DFT results

Compound; System; Functional; Al-H distance in the transition state (breaking bond) [Å]; Magnitude of the transition state's imaginary frequency (rigid slab) [cm-1]; Net Bader charge on the adsorbate in the transition state [e]; Zero-point correction to the forward barrier [eV]
reaction AlH(CH3)2* → Al(CH3)2* + H* on Al-terminated θ-CuAl2(001) precovered with 1.1 iPr-amd per nm²; 1.83 nm² cell, iPr-amd: N,N'-diisopropylacetamidinate; rev-vdW-DF2; 2.61; 95; -0.71; -0.06